Computed values

Calculations on barium peroxide (P21/c, #14) with r2SCAN yield an electronic permittivity of 3.37, an ionic permittivity of 8.08, a refractive index of 1.84, a birefringence of 0.113, a reflectance below the gap of 0.087 and an electronic polarisability of 5.58 Å³ per formula unit. In the lab, BaO2 (I4/mmm) shows a refractive index of 1.775 (at 589 nm, middle principal value). With r²SCAN+U, we obtain for GaAl2VO6 (R3) (at 600 K) a lattice thermal conductivity (a) of 5.5 W/(m K), a lattice thermal conductivity (b) of 5.5 W/(m K) and a lattice thermal conductivity (c) of 6.2 W/(m K). With r2SCAN, we obtain for Ca2SeS (R-3m, #166) a band edge's slope at 300 K (conduction edge at a fixed lattice) of -0.11 meV/K, a band edge's zero point shift (conduction edge at a fixed lattice) of -57 meV and a band edge's shift at 300 K (conduction edge at a fixed lattice) of -73 meV. With r2SCAN, we obtain for MgMnHfSe4 (Imma, #74) (at 300 kelvin) a lattice thermal conductivity of 2.1 W/(m K), an isotopically pure lattice thermal conductivity of 2.1 W/(m K), a lattice thermal conductivity in 100 nm grains of 1.4 W/(m K), a lattice thermal diffusivity of 1.3 mm²/s, an isochoric heat capacity of 1.60 MJ/(m³ K) and a heat capacity weighted anharmonic linewidth percent of frequency of 3.7.